Os₃Ge [Pm3̄m], keeping the Fe₃Ge lattice | GGA-PBEsol | mean nearest-neighbour (NN) spacing: 2.534 angstrom | average nearest-neighbor distance at the 12-coordinate Os site: 2.534 angstrom
CdLa₂BaS₅ [I4/mcm], keeping the BaLa₂ZnS₅ lattice | r²SCAN | mean nearest-neighbour (NN) spacing: 2.668 angstrom | average nearest-neighbor distance at the 4-coordinate Cd site: 2.419 angstrom
Hf6AlGaN [P3m1], on the lattice of Hf6InGaN | r²SCAN | mean nearest-neighbour (NN) spacing: 2.421 angstrom | average nearest-neighbor distance at the 12-coordinate Al site: 3.100 angstrom
Al₄Ni₄Ru₃FeMn₄ [P4̄3m], keeping the Mn₄FeRu₃Ni₄Ga₄ lattice | r²SCAN | mean nearest-neighbour (NN) spacing: 2.508 angstrom | average nearest-neighbor distance at the 14-coordinate Al site: 2.699 angstrom
Au4BSi [C2/m], on the lattice of Pt4BSi | r²SCAN | mean nearest-neighbour (NN) spacing: 2.250 angstrom | average nearest-neighbor distance at the 10-coordinate Au site: 2.631 angstrom
AlNi₅Se₂ [I4/mmm], ε_biax = +2.25% in the (001) plane, all other strains zero | r²SCAN+D3(BJ) | mean nearest-neighbour (NN) spacing: 2.354 angstrom | shortest Al–neighbor distance in the first coordination shell: 2.488 angstrom | longest Al bond length in the first coordination shell: 2.558 angstrom
GaSiO₃ [P3̄1m], +2.25% [11̄00]/[0001] shear strain | HSE | mean nearest-neighbour (NN) spacing: 1.799 angstrom | shortest Si–neighbor distance in the first coordination shell: 1.770 angstrom | longest Si bond length in the first coordination shell: 1.775 angstrom
Al₅Ir₂Nb [I4/mmm], keeping the NbNi₂Al₅ lattice | r²SCAN | mean nearest-neighbour (NN) spacing: 2.549 angstrom | average nearest-neighbor distance at the 12-coordinate Ir site: 2.615 angstrom